DFT results

When epsilon-CoSi (under uniaxial strain of -3% in the [001] direction) is calculated with B3LYP (remark: doubtful: the step to a band edge, which was taken from another method's bands, may not hold here), the calculated VBM–CBM gap is 0.62 eV. When AlBN2 (Pmma) (under 1.5 GPa) is calculated with rev-vdW-DF2 (remark: without LO-TO splitting), the highest phonon wavenumber at q = 0 (without LO–TO splitting) is 1263 1/cm. When a freestanding sheet of SnS2 is calculated with DFT (LDA), the conduction band minimum below the vacuum level is 5.41 eV. When wurtzite GeC is calculated with GFN1-xTB (tight binding), the mean atomic volume is 12.4 Å3/atom.